r²SCAN+rVV10 gives GeSiAs2 (P63mc) a mass density of 4.46 g/cm^3 and a cohesive energy (E_coh) of 3.80 eV/atom.

optB86b-vdW predicts that In3Te4 (R-3m) has a ΔEf of -0.28 eV/atom.